Calculated properties

C49 TiSi2(001), d_slab = 7.1 Å by PBEsol -> mean distance to the closest neighbouring atom 2.458 Å, separation of the film's two opposite outermost atomic planes 5.544 Å, shortest interatomic distance 2.373 Å
ordered Sn0.5Ge0.5O2(100) (space group P-421m, #113), d_slab = 9.2 Å by PBEsol -> IP 7.97 eV